Formula; Space group; System; Functional; Remark; net magnetic moment μ [μB/atom]; measured
tetragonal Rb3CrBr6; I4/mmm; external pressure of 2 GPa; PBEsol; -; 0.30; -
tetragonal CrTiCN; P4/mmm; -; LAK; -; 0.57; -
Sr4RuIrO8; C2/m; -3% biaxial strain in the (010) plane, other dimensions held; PBEsol; doubtful; 0.02; -
α-MnS; Fm-3m; -1.2% biaxial strain in the (001) plane; PBE; not the ground state; 2.22; -
monoclinic CuCrOS; Pm; -; PBEsol; -; 0.00; -
rhombohedral NiClI; R3m; external pressure of 4 GPa; B3LYP; -; 0.67; -
orthorhombic Mo3Fe3Ge2; Pmmm; -; rSCAN; -; 0.93; -
L12 CrPt3; Pm-3m; -; PBEsol; -; 0.66; saturation moment per atom = 0.545 μB (Cu3Au type, 0 K, ordered state)
hexagonal Fe7Ge4; P-6m2; -; r²SCAN; -; 1.48; -
cubic TiCo2Bi; Fm-3m; in the TiCo2Sn lattice; PBEsol; -; 0.00; -
TiVS4; P-3m1; -; PBE+D3(BJ); -; 0.11; -
rhombohedral CoCu; R-3m; -; PBE; -; 0.79; -
VSn3S8; -; sheet; LDA; -; 0.07; -
trigonal VSn2S6; P-3m1; -3% strain applied along the [11-20] axis; PBE+D3(BJ); -; 0.11; -
tetragonal NdNi2Ge2; I4/mmm; -; PBEsol; -; 0.71; -
Co3Sb4O6F6; I-43m; -; r²SCAN; -; 0.16; -